Within r2SCAN meta-GGA, a neutral Sr vacancy (V_Sr) in SrRh2Ga2 in I4/mmm, tetragonal (25 atoms per supercell, pure elements as reference) is found to have a formation energy of 3.79 eV. A neutral Al vacancy (V_Al) (next to 1 As and 3 P) in Ga2AlP2As in P3m1, trigonal (36 atoms per supercell, pure elements as reference) was studied in r2SCAN meta-GGA, where its formation energy equals 5.05 eV. Within r2SCAN meta-GGA, HfIn2 in Cmmm, orthorhombic is found to have a density of states within about 0.2 eV of the Fermi level of 0.340 states/eV per atom. Within GGA-PBEsol, Rh-site Mn (Mn_Rh) in IrRh2Pt in P4/mmm, tetragonal (on 1 of 16 sublattice sites) is found to have a density of states within about 0.4 eV of the Fermi level of 1.171 states/eV per atom, a spin polarisation near the Fermi level of 1.71 % and a largest spin moment on one atom of 2.911 μB. NaCl-type LuS was studied in DFT-LDA, where its computed band gap equals 0.00 eV. The (010) surface of TiMo in Pmmn (4.7 Å film) was studied in r2SCAN meta-GGA, where its surface energy equals 2.60 J/m2. Within r2SCAN meta-GGA, the AuCu5Sn6(11-20) surface in R-3, rhombohedral (3.6 Å thick film) is found to have a surface energy of 0.66 J/m2. Neutral N on the C site (N_C) (next to 2 Hf and 4 Ta) in Hf2Ta2C3N in Pmmm, orthorhombic (32 atoms per supercell, pure elements as reference) was studied in PET-MAD-S 1.6 (machine-learned potential), where its formation energy equals -0.90 eV. The neutral Sb self-interstitial (Sb_i) in Ga6AlAs6Sb in R3m, rhombohedral (42 atoms/cell) was studied in DFT-LDA, where its computed gap between filled and empty levels equals 0.000 eV. LiCaAlN2 in P21/c, monoclinic was studied in HSE06 hybrid DFT, where its lattice constant a equals 5.741 Å, its lattice constant b equals 6.839 Å and its lattice constant c equals 5.777 Å. N-site F (F_N) in Hf3Zr6N in Cmc21, orthorhombic (on 1 of 4 sublattice sites) was studied in TM (remark: doubtful: it includes the strain energy of another functional's geometry), where its substitution energy equals 0.00 eV. Within HISS, Mn3Rh in Pm-3m, cubic is found to have a computed band gap of 0.00 eV.